{"compound": "interstitial H at the (110) twin boundary in monoclinic HfO2", "system": "in charge state +1, with 1.15 nm² of boundary area per solute atom", "method": "DD-PBE0", "remark": "not checked against measurements; no finite-size charge correction", "energy of the solute at its most stable segregation site minus that at an interstitial site in bulk HfO₂ [eV]": -0.26}